First-principles data

r²SCAN run on LaYMg6 (P-6m2) finished: states at the Fermi level = 0.84 per eV per atom
r²SCAN run on Pt2CuAg (R-3m) finished: states at the Fermi level = 0.38 per eV per atom
r²SCAN run on Mg6AgAl2 (P-62m) finished: states at the Fermi level = 0.38 per eV per atom
r²SCAN run on Hf2CuZn16 (R3m) finished: states at the Fermi level = 0.20 per eV per atom
r²SCAN run on La2Ir4ZnSb3 (P-4m2) finished: states at the Fermi level = 0.42 per eV per atom
r²SCAN run on ScZrPdAu (F-43m) finished: states at the Fermi level = 0.88 per eV per atom
r²SCAN run on AgSn (P2_1/m) finished: states at the Fermi level = 0.36 per eV per atom
r²SCAN run on Y4MnGe8 (Pmm2) finished: states at the Fermi level = 0.32 per eV per atom
r²SCAN run on Pd6BiSb2 (P-62m) finished: states at the Fermi level = 0.61 per eV per atom
r²SCAN run on Mg6AgIn (P-6m2) finished: states at the Fermi level = 0.29 per eV per atom
r²SCAN run on ScFe4P2 (P4_2/mnm) finished: states at the Fermi level = 0.62 per eV per atom
r²SCAN run on BaMgAgAl2 (Imm2) finished: states at the Fermi level = 0.47 per eV per atom